- α-cristobalite SiO<sub>2</sub>(101) surface with 4.9 NH<sub>2</sub>/nm², band of the scissor of NH2 bonded to Hf and Si (one mode per cell) at the reacting site after the step N-H* + Hf(NEtMe)4 → N-Hf(NEtMe)3* + HNEtMe, 1.6 nm² cell: DFT (PBEsol) (remark: such values missed their lab check in r2SCAN+rVV10; one of several forms of this termination; the product may have lower forms) harmonic wavenumber 1537 cm-1